Computed values

formula & system & functional & remark & Mo 3d initial-state CLS (binding-energy scale, perfect-crystal reference) of one atom at a distance of 1.7 Å from the defect centre [eV] & S 2p binding-energy shift from the defect-free crystal in the initial-state approximation (average of 2 atoms 2.7 Å from the defect center) [eV] & Mo 3d binding energy shift from the defect-free crystal in the initial-state approximation, for one atom 2.8 Å from the defect centre (lower value of 2 site types at this distance) [eV] & initial-state Mo 3d core-level shift (CLS, binding-energy scale) from pristine bulk for one atom in the shell 2.8 Å from the defect center, higher in value of the shell's 2 site classes [eV] & S 2p binding-energy shift from the defect-free crystal in the initial-state approximation (average of 2 atoms 3.4 Å from the defect center) [eV] & Mo 3d binding energy shift from the defect-free crystal in the initial-state approximation, for one atom 3.6 Å from the defect centre (lower value of 2 site types at this distance) [eV] \\
\hline
2H-molybdenum disulfide & (P$_\text{S}$–F$_\text{S}$) defect complex, 2H phase, at the experimental lattice parameters, q = 0 & r²SCAN & such values missed their lab check, which had only other elements & -0.01 & 0.01 & -0.29 & 0.33 & 0.00 & -0.30 \\